Computed values

| Crystal | System | Theory | Remark | Result |
|---|---|---|---|---|
| amorphous HfO2 with 6.7×10¹⁴ OH/cm² | reaction [C6H5S]* + HfCp(NMe2)3 → NMe2* + [C6H5S]Hf(C5H5)(NMe2)2 (HfCp(NMe2)3 = (cyclopentadienyl)tris(dimethylamido)hafnium) at a full inhibitor layer of benzenethiol (bound by PhSH + OH* → C6H5S* + H2O; 4.2 per nm²), less one molecule per cell,, supercell area 1.19 nm², p_gas = 10 Pa | transition-state theory on HSE06-D3(BJ)//r²SCAN+rVV10 | not checked against measurements; from a constrained structure, not a true saddle; one patch of a glass that a learned potential made; with estimated vibrations | log10 of the net rate per site in s⁻¹ at 150 °C, ignoring competing reactions -16.5; log10 of the net rate per site in s⁻¹ at 250 °C, ignoring competing reactions -14.8; log10 of the net rate per site in s⁻¹ at 350 °C, ignoring competing reactions -13.5 |
| amorphous Al2O3 with 7.2×10¹⁴ OH/cm² | reaction MoCl5 → MoCl4* + Cl* at a full inhibitor layer of pivalic acid (bound by tBuCOOH + OH* → C5H9O2* + H2O; 3.6 per nm²), supercell area 1.11 nm², p_gas = 10 Pa | transition-state theory on rev-vdW-DF2//r²SCAN+rVV10 | not checked against measurements; from a constrained structure, not a true saddle; one patch of a glass that a learned potential made; the final products' energy is unknown; the slab has a lower form; with estimated vibrations | log10 of the net rate per site in s⁻¹ at 250 °C, ignoring competing reactions -35.8; log10 of the net rate per site in s⁻¹ at 400 °C, ignoring competing reactions -28.4; log10 of the net rate per site in s⁻¹ at 550 °C, ignoring competing reactions -23.6 |
| bare W(110) | reaction [C3H8N]* + HfCp(NMe2)3 → NMe2* + [C3H8N]Hf(C5H5)(NMe2)2* (HfCp(NMe2)3 = (cyclopentadienyl)tris(dimethylamido)hafnium) at a full inhibitor layer of trimethylamine (bound by NMe3 → C3H8N* + ½ H2; 3.4 per nm²), less one molecule per cell,, 1.48 nm² cell, gas at 10 Pa | transition-state theory on r²SCAN+rVV10 | not checked against measurements; a product has no bond to the surface, and might desorb; with estimated vibrations | log10 of the net rate per site in s⁻¹ at 150 °C, ignoring competing reactions -28.1; log10 of the net rate per site in s⁻¹ at 250 °C, ignoring competing reactions -24.1; log10 of the net rate per site in s⁻¹ at 350 °C, ignoring competing reactions -21.4 |
| Cu2O(100) surface bearing 5.6 bridging OH groups per nm², representing the native oxide of copper | reaction C4H12NOSi* + H2 → C4H13NOSi + H* at a full inhibitor layer of bis(dimethylamino)dimethylsilane (bound by SiMe2(NMe2)2 + H* → SiC4H12N* + C2H7N; 1.4 per nm²), supercell area 1.43 nm², p_gas = 10 Pa | transition-state theory on r²SCAN+rVV10 | this method missed its lab check on layers' densities and losses | log10 of the net rate per site in s⁻¹ at 150 °C, ignoring competing reactions -7.9; log10 of the net rate per site in s⁻¹ at 250 °C, ignoring competing reactions -5.9; log10 of the net rate per site in s⁻¹ at 350 °C, ignoring competing reactions -4.6; log10 of the net rate per site in s⁻¹ at 450 °C, ignoring competing reactions -3.6 |
| amorphous Si3N4 with 4.3 NH2 and 4.3 NH per nm² | reaction [C5HF6O2]* + HfCl4 → Cl* + [C5HF6O2]HfCl3 at a full inhibitor layer of hexafluoroacetylacetone (enol) (bound by Hhfac + NH2* → C5HO2F6* + NH3; 1.7 per nm²), 1.16 nm² cell, gas at 10 Pa | transition-state theory on r²SCAN+rVV10 | not checked against measurements; its edge-sharing tetrahedra may be unusually reactive; one patch of a glass that a learned potential made; the slab has a lower form; with estimated vibrations | log10 of the net rate per site in s⁻¹ at 150 °C, ignoring competing reactions -12.1; log10 of the net rate per site in s⁻¹ at 250 °C, ignoring competing reactions -9.9; log10 of the net rate per site in s⁻¹ at 350 °C, ignoring competing reactions -8.4 |
| bare Cu(111) | reaction AlMe2(OiPr) → AlMe(OiPr)* + Me* (AlMe2(OiPr) = isopropoxodimethylaluminium) at a full inhibitor layer of acetic acid (bound by AcOH → C2H3O2* + ½ H2; 6.7 per nm²), 1.48 nm² cell, gas at 10 Pa | transition-state theory on rev-vdW-DF2//r²SCAN+rVV10 | not checked against measurements; a higher saddle may lie on the way; an unconfirmed saddle; the inhibitors move aside, over an unknown barrier; with estimated vibrations | log10 of the net rate per site in s⁻¹ at 150 °C, ignoring competing reactions -10.5; log10 of the net rate per site in s⁻¹ at 250 °C, ignoring competing reactions -8.9; log10 of the net rate per site in s⁻¹ at 350 °C, ignoring competing reactions -7.7 |
| clean Ru(0001) | reaction [C6H5N]H* + Ru(EtCp)(dmpd) → [C6H5N]Ru(EtCp)* + Hdmpd (Ru(EtCp)(dmpd) = (2,4-dimethylpentadienyl)(ethylcyclopentadienyl)ruthenium) at a full inhibitor layer of aniline (bound by aniline → C6H6N* + ½ H2; 1.9 per nm²), supercell area 1.57 nm², p_gas = 10 Pa | transition-state theory on rev-vdW-DF2//r²SCAN+rVV10 | not checked against measurements; with estimated vibrations | log10 of the net rate per site in s⁻¹ at 150 °C, ignoring competing reactions -13.1; log10 of the net rate per site in s⁻¹ at 250 °C, ignoring competing reactions -10.8; log10 of the net rate per site in s⁻¹ at 350 °C, ignoring competing reactions -9.2 |
| methylated a-SiO2 slab modeling SiOCH, bearing 2.8 Si-CH3 groups and 1.4 OH groups per nm² | reaction O-[C3H9Si]* + Ru(EtCp)2 → O-Ru(EtCp)* + [C3H9Si]EtCp (Ru(EtCp)2 = bis(ethylcyclopentadienyl)ruthenium) at a full inhibitor layer of (dimethylamino)trimethylsilane (bound by SiMe3(NMe2) + H* → SiC3H9* + C2H7N; 0.7 per nm²), supercell area 1.45 nm², p_gas = 10 Pa | transition-state theory on optB88-vdW//r²SCAN+rVV10 | not checked against measurements; a higher saddle may lie on the way; from a constrained structure, not a true saddle; one patch of a glass that a learned potential made; the slab may have a lower form; with estimated vibrations | log10 of the net rate per site in s⁻¹ at 150 °C, ignoring competing reactions -35.7; log10 of the net rate per site in s⁻¹ at 250 °C, ignoring competing reactions -28.4; log10 of the net rate per site in s⁻¹ at 350 °C, ignoring competing reactions -23.7 |
| bare TiN(100) | reaction [C4H10O3Si]H* + MoCl5 → [C4H10O3Si]MoCl4* + HCl at a full inhibitor layer of butyltrihydroxysilane (bound by Si(nBu)(OH)3 → SiC4H11O3* + ½ H2; 5.6 per nm²), 1.78 nm² cell, gas at 10 Pa | transition-state theory on rev-vdW-DF2//r²SCAN+rVV10 | not checked against measurements; from a constrained structure, not a true saddle; its electronic state is in doubt; the adsorbed precursor is ionized, so this holds only at about one per cell; the final products' energy is unknown; with estimated vibrations | log10 of the net rate per site in s⁻¹ at 250 °C, ignoring competing reactions -49.8; log10 of the net rate per site in s⁻¹ at 400 °C, ignoring competing reactions -39.2; log10 of the net rate per site in s⁻¹ at 550 °C, ignoring competing reactions -32.4 |
| clean Mo(110) | reaction MoO2(acac)2 → C10H13MoO6* + H* (by C-H scission; MoO2(acac)2 = bis(acetylacetonato)dioxomolybdenum) at a full inhibitor layer of aniline (bound by aniline → C6H6N* + ½ H2; 2.6 per nm²), less one molecule per cell,, supercell area 1.54 nm², p_gas = 10 Pa | transition-state theory on rev-vdW-DF2//r²SCAN+rVV10 | not checked against measurements; assumes that the H is carried off; its electronic state is in doubt; with estimated vibrations | log10 of the net rate per site in s⁻¹ at 150 °C, ignoring competing reactions 0.5; log10 of the net rate per site in s⁻¹ at 250 °C, ignoring competing reactions 2.9; log10 of the net rate per site in s⁻¹ at 350 °C, ignoring competing reactions 3.9 |
| hydroxylated monoclinic ZrO2(-111) facet bearing 4.5 bridging OH groups per square nanometer | reaction O-H* + Ru(chd)(CO)3 → O-Ru(CO)3(chd·H)* (Ru(chd)(CO)3 = tricarbonyl(1,3-cyclohexadiene)ruthenium), supercell area 1.33 nm², p_gas = 10 Pa | transition-state theory on HSE06-D3(BJ)//r²SCAN+rVV10 | r2SCAN+rVV10 missed its lab check on sticking probabilities; a lower path may exist; the product can fall back, so it assumes a further step that takes 1 s; with estimated vibrations | log10 of the net rate per site in s⁻¹ at 150 °C, ignoring competing reactions -17.7; log10 of the net rate per site in s⁻¹ at 250 °C, ignoring competing reactions -14.9; log10 of the net rate per site in s⁻¹ at 350 °C, ignoring competing reactions -13.5; log10 of the net rate per site in s⁻¹ at 450 °C, ignoring competing reactions -13.7 |
| Si(100)-(2×1) with two H per dimer, one on each dimer atom | reaction Si-H* + Mo(cht)(CO)3 → Si-Mo(CO)3(cht·H)* (Mo(cht)(CO)3 = tricarbonyl(cycloheptatriene)molybdenum), supercell area 1.18 nm², p_gas = 10 Pa | transition-state theory on optB88-vdW//r²SCAN+rVV10 | r2SCAN+rVV10 missed its lab check on sticking probabilities; the product can fall back, so it assumes a further step that takes 1 s | log10 of the net rate per site in s⁻¹ at 150 °C, ignoring competing reactions -12.1; log10 of the net rate per site in s⁻¹ at 250 °C, ignoring competing reactions -12.6; log10 of the net rate per site in s⁻¹ at 350 °C, ignoring competing reactions -12.9; log10 of the net rate per site in s⁻¹ at 450 °C, ignoring competing reactions -13.1 |
| bare Co(0001) | reaction Ru(EtCp)2 → C14H17Ru* + H* (by C-H scission; Ru(EtCp)2 = bis(ethylcyclopentadienyl)ruthenium) at a full inhibitor layer of aniline (bound by aniline → C6H6N* + ½ H2; 2.0 per nm²), 1.47 nm² cell, gas at 10 Pa | transition-state theory on rev-vdW-DF2//r²SCAN+rVV10 | not checked against measurements; assumes that the H is carried off; the inhibitors move aside, over an unknown barrier; with estimated vibrations | log10 of the net rate per site in s⁻¹ at 150 °C, ignoring competing reactions -2.1; log10 of the net rate per site in s⁻¹ at 250 °C, ignoring competing reactions -2.0; log10 of the net rate per site in s⁻¹ at 350 °C, ignoring competing reactions -1.8 |
| amorphous Ta2O5 with 4.7×10¹⁴ OH/cm² | reaction Hf(NMe2)4 → Hf(NMe2)3* + NMe2* (Hf(NMe2)4 = tetrakis(dimethylamido)hafnium), supercell area 1.27 nm², p_gas = 10 Pa | transition-state theory on r²SCAN+rVV10 | this method missed its lab check on sticking probabilities; crowded by its periodic images; one patch of a glass that a learned potential made; the product can fall back, so it assumes a further step that takes 1 s; the slab has a lower form; with estimated vibrations | log10 of the net rate per site in s⁻¹ at 150 °C, ignoring competing reactions -4.7; log10 of the net rate per site in s⁻¹ at 250 °C, ignoring competing reactions -4.0; log10 of the net rate per site in s⁻¹ at 350 °C, ignoring competing reactions -5.6; log10 of the net rate per site in s⁻¹ at 450 °C, ignoring competing reactions -7.6 |